First-principles data

crystal & symmetry & case & functional & result \\
\hline
SrSiN$_2$ & Cmce, orthorhombic & - & DFT-PBEsol & lowest zone-centre optic mode frequency (negative when imaginary) 84.05 cm-1; ε$_∞$ (isotropic average) 4.870; static refractive index n(0) averaged over directions 2.207 \\
TiSiC$_2$ & P6$_3$mc, hexagonal & - & DFT-PBEsol & calculated direct gap E$_g$,dir 0.990 eV \\
HfNb$_5$ & Cmmm, orthorhombic & at p = 7.5 GPa & vdW-DF-cx & DOS within ~0.2 eV of E$_F$ 1.415 states/eV per atom \\
K$_2$MnI$_5$Br & I4mm, tetragonal & fixed Rb$_2$MnI$_5$Br cell & DFT (LDA) & net magnetization 0.36 μ_B/atom \\